Calculated properties

1. Cs3Nd2DyO6 (C2/m): HSE06 (remark: 4f levels left out) calculated VBM–CBM gap 3.96 eV
2. BaSrBiInO6 (F-43m): r2SCAN crystal density 7.23 g/cm^3
3. Tl3Bi3US8 (R-3m): r2SCAN+rVV10 mean atoms-in-molecules (AIM) basin volume for Tl 30.6 Å³, mean atoms-in-molecules (AIM) basin volume for Bi 22.1 Å³, mean atoms-in-molecules (AIM) basin volume for U 19.7 Å³, mean atoms-in-molecules (AIM) basin volume for S 29.6 Å³
4. MoTe4Br (P-1): r2SCAN+rVV10 number of 4p electrons per bromine atom in filled states 5.5, centroid of the occupied Br 4p PDOS (E_VBM = 0) -2.24 eV